crystal	symmetry	case	theory	remark	result	experiment
Cu2HgSiSeS2Te	Cm	-1% uniaxial strain along [100]	HSE06	-	unit cell dimension a 8.093 Å; length of lattice vector b 8.064 Å; c-axis length 6.757 Å; mass density 5.812 g/cm^3; average nearest-neighbour interatomic distance 2.313 Å; minimum first-shell coordination distance d_min of Se 2.293 Å	-
zincblende aluminum arsenide	F-43m, cubic	biaxial ε∥ = +1%, (111) plane	r2SCAN	-	unit cell dimension a 5.705 Å; mass density 3.645 g/cm^3; average nearest-neighbour interatomic distance 2.460 Å; minimum first-shell coordination distance d_min of Al 2.460 Å; longest Al bond length in the first coordination shell 2.474 Å; perpendicular strain ε⊥ along the (111) normal -0.476 %	unstrained AlAs (cubic, F-43m): density 3.76 g/cm³ (300 K); unstrained AlAs (zincblende, F-43m): a = 5.66 Å (291 K)
orthorhombic GeO2 (germanium dioxide)	Ima2, orthorhombic	ε_[100] = +2%, uniaxial	r2SCAN	doubtful: two programs disagree under PBEsol	unit cell dimension a 11.11 Å; length of lattice vector b 8.112 Å; average nearest-neighbour interatomic distance 1.738 Å; minimum first-shell coordination distance d_min of Ge 1.729 Å; longest Ge bond length in the first coordination shell 1.753 Å	-
rhombohedral ordered Cd0.25Hg0.75Se0.25Te0.75	R3m, rhombohedral	-	r2SCAN	-	unit cell dimension a 9.144 Å; c-axis length 11.23 Å; mass density 7.205 g/cm^3; average nearest-neighbour interatomic distance 2.749 Å; mean bond length at the Hg site for 4-fold coordination 2.807 Å	-
Mo5Al	P2/m	-	r2SCAN	-	unit cell dimension a 4.398 Å; length of lattice vector b 3.192 Å; c-axis length 6.947 Å; mass density 9.090 g/cm^3; average nearest-neighbour interatomic distance 2.695 Å; mean bond length at the Al site for 14-fold coordination 2.896 Å	-
monoclinic In2Sc2YN5	Cm, monoclinic	biaxial ε∥ = +3%, (001) plane	r2SCAN	-	unit cell dimension a 11.20 Å; length of lattice vector b 3.390 Å; c-axis length 8.001 Å; mass density 6.095 g/cm^3; average nearest-neighbour interatomic distance 2.250 Å; minimum first-shell coordination distance d_min of Sc 2.188 Å	-
Zn2SnSeS3	Cm	-	HSE06	-	unit cell dimension a 7.800 Å; length of lattice vector b 7.894 Å; c-axis length 6.623 Å; mass density 4.231 g/cm^3; average nearest-neighbour interatomic distance 2.381 Å; conventional-cell β 125.2 °	-
orthorhombic RhNi3Mn2Sc2	Fmmm, orthorhombic	-	r2SCAN	-	unit cell dimension a 6.606 Å; length of lattice vector b 8.220 Å; c-axis length 8.394 Å; mass density 6.976 g/cm^3; average nearest-neighbour interatomic distance 2.636 Å	-
alpha-GeTe	R3m	+2% uniaxial strain along [11-20]	r2SCAN	-	unit cell dimension a 4.192 Å; c-axis length 10.95 Å; mass density 5.911 g/cm^3; average nearest-neighbour interatomic distance 2.801 Å; minimum first-shell coordination distance d_min of Ge 2.801 Å; longest Ge bond length in the first coordination shell 3.309 Å	unstrained GeTe (R3m): density 6.2 g/cm³; unstrained GeTe (rhombohedral, R3m): a = 4.17, c = 10.66 Å
orthorhombic RuLaGeSi2	Fmm2, orthorhombic	-	r2SCAN	-	unit cell dimension a 6.066 Å; length of lattice vector b 6.075 Å; c-axis length 10.16 Å; mass density 6.545 g/cm^3; average nearest-neighbour interatomic distance 2.532 Å; mean bond length at the La site for 17-fold coordination 3.317 Å	-
trigonal RuSrTeO6	P312, trigonal	-	HSE06	-	unit cell dimension a 5.219 Å; c-axis length 5.381 Å; mass density 5.394 g/cm^3; average nearest-neighbour interatomic distance 2.005 Å; minimum first-shell coordination distance d_min of Sr 2.554 Å; longest Sr bond length in the first coordination shell 2.554 Å	-
trigonal MnTiTe4	P-3m1, trigonal	under 0.5 GPa	r2SCAN+rVV10	-	unit cell dimension a 3.824 Å; c-axis length 12.63 Å; mass density 6.369 g/cm^3; average nearest-neighbour interatomic distance 2.727 Å; minimum first-shell coordination distance d_min of Te 2.685 Å; longest Te bond length in the first coordination shell 2.769 Å	-